{"compound": "Y₂ZnAl", "space_group": "Fm3̄m, no. 225", "system": "(110) surface, 7.5 Å film", "method": "HSE06", "electron work function [eV]": 3.74}
{"compound": "TiSn4S5Se5", "system": "P substituting for S (site 1 of 5) in a sheet, 1 in 10", "method": "PBEsol", "remark": "doubtful: it relaxed to a cell whose proportions differ from the given one's by over 8%", "electron work function [eV]": 5.90}
{"compound": "Ca₄Zn₃Sn", "space_group": "R3̄m, no. 166", "system": "(101̄0) surface, 4.5 Å film", "method": "PBEsol", "electron work function [eV]": 2.80}
{"compound": "Zr₂C", "space_group": "R3̄m, no. 166", "system": "(112̄0) surface, 8.3 Å film", "method": "LDA", "electron work function [eV]": 3.31}